First-principles data

Q: What does optB88-vdW give for CaYPt2 (110) (Fm-3m) (4.9 Å film) (remark: doubtful)?
A: The near-Fermi-level density of states (DOS, window half-width ≈ 0.2 eV) is 0.624 states/eV per atom.

Q: What does r²SCAN give for a (001) film of Au3Ag6In2 (about 10 Å thick (on the ordered crystal's own axes), with Co for the outermost Ag)?
A: The near-Fermi-level density of states (DOS, window half-width ≈ 0.2 eV) is 0.259 states/eV per atom, the spin polarization near the Fermi level is -2.97 % and the largest local spin magnetic moment μ_spin is 1.920 μB.

Q: What does LDA give for the (110) surface of Co3Ni2Si5 (P4/mmm) (7.9 Å film)?
A: The near-Fermi-level density of states (DOS, window half-width ≈ 0.2 eV) is 0.588 states/eV per atom.

Q: What does HSE06 give for Zr2TiAl3 (10-10) (P6_3/mmc) (9.3 Å film)?
A: The near-Fermi-level density of states (DOS, window half-width ≈ 0.2 eV) is 0.699 states/eV per atom.

Q: What does PBEsol give for ScFe4As2 (001) (P4_2/mnm) (9.3 Å film)?
A: The near-Fermi-level density of states (DOS, window half-width ≈ 0.2 eV) is 0.865 states/eV per atom, the spin polarization near the Fermi level is -3.24 % and the largest local spin magnetic moment μ_spin is 2.346 μB.

Q: What does HSE06 give for a (100) film of RhPt5 (about 10 Å thick, with Pd for the outermost Pt)?
A: The near-Fermi-level density of states (DOS, window half-width ≈ 0.2 eV) is 1.110 states/eV per atom.

Q: What does BEEF-vdW give for the (10-10) surface of Sc3FeGa3Sn2 (P-62m) (18.0 Å film)?
A: The near-Fermi-level density of states (DOS, window half-width ≈ 0.2 eV) is 0.486 states/eV per atom.

Task: estimate the LDA result for MgZrSn (001) (P4/nmm) (7.8 Å film).
Answer: near-Fermi-level density of states (DOS, window half-width ≈ 0.2 eV) 0.968 states/eV per atom

Task: estimate the SCAN+rVV10 result for a (110) film of RhPdZnGa (about 8 Å thick, with Sn for the outermost Ga).
Answer: near-Fermi-level density of states (DOS, window half-width ≈ 0.2 eV) 0.283 states/eV per atom

Task: estimate the PBEsol result for beta-molybdenum digermanide (100) (8.2 Å film).
Answer: near-Fermi-level density of states (DOS, window half-width ≈ 0.2 eV) 0.630 states/eV per atom

Q: What does HSE06 give for CaNiIn2 (Cmcm)?
A: The near-Fermi-level density of states (DOS, window half-width ≈ 0.2 eV) is 0.359 states/eV per atom.

Task: estimate the v2-sregTM result for a (100) film of Sc2Zn2Sn (about 10 Å thick (on the ordered crystal's own axes), with Hf for the outermost Sc).
Answer: near-Fermi-level density of states (DOS, window half-width ≈ 0.2 eV) 0.762 states/eV per atom

Q: What does r2SCAN+SOC give for Ca2YZn3 (P4/mmm)?
A: The near-Fermi-level density of states (DOS, window half-width ≈ 0.2 eV) is 0.617 states/eV per atom.

Task: estimate the HSEsol result for D019 Fe3Ga (10-10) (4.4 Å film).
Answer: near-Fermi-level density of states (DOS, window half-width ≈ 0.2 eV) 0.433 states/eV per atom, spin polarization near the Fermi level -7.21 % and largest local spin magnetic moment μ_spin 2.936 μB

Task: estimate the HSE06 result for Ir2Pt (0001) (P-3m1) (20.0 Å film).
Answer: near-Fermi-level density of states (DOS, window half-width ≈ 0.2 eV) 0.948 states/eV per atom

Task: estimate the r²SCAN result for Ta3Al (Cmcm).
Answer: near-Fermi-level density of states (DOS, window half-width ≈ 0.2 eV) 0.440 states/eV per atom

Task: estimate the HSE06 result for the (311) surface of fluorite-type PtSn2 (Fm-3m) (7.8 Å film).
Answer: near-Fermi-level density of states (DOS, window half-width ≈ 0.2 eV) 0.332 states/eV per atom

Q: What does HSE06 give for In3Sn (I4/mmm)?
A: The near-Fermi-level density of states (DOS, window half-width ≈ 0.2 eV) is 0.395 states/eV per atom and the average band velocity magnitude at E_F is 14.80 10⁵ m/s.

Task: estimate the PBEsol result for Au4ZnGe (010) (Fddd) (11.3 Å film).
Answer: near-Fermi-level density of states (DOS, window half-width ≈ 0.2 eV) 0.422 states/eV per atom

Q: What does r2SCAN+D3(BJ)-ATM give for the (001) surface of NbRuP (Pnma) (3.6 Å film)?
A: The near-Fermi-level density of states (DOS, window half-width ≈ 0.2 eV) is 0.980 states/eV per atom.

Q: What does WC give for a (001) film of La3RhSe2 (about 9 Å thick (on the ordered crystal's own axes), with Te for the outermost Se)?
A: The near-Fermi-level density of states (DOS, window half-width ≈ 0.2 eV) is 0.968 states/eV per atom.

Task: estimate the HSEsol result for a (110) film of ThAu2In (about 12 Å thick).
Answer: near-Fermi-level density of states (DOS, window half-width ≈ 0.2 eV) 0.434 states/eV per atom

Task: estimate the HSE06 result for IrPt4Pd3 (100) (I4/mmm) (9.7 Å film) (remark: doubtful).
Answer: near-Fermi-level density of states (DOS, window half-width ≈ 0.2 eV) 1.040 states/eV per atom

Task: estimate the r²SCAN result for Pt3Au (110) (Pmmm) (4.6 Å film) (remark: doubtful).
Answer: near-Fermi-level density of states (DOS, window half-width ≈ 0.2 eV) 1.551 states/eV per atom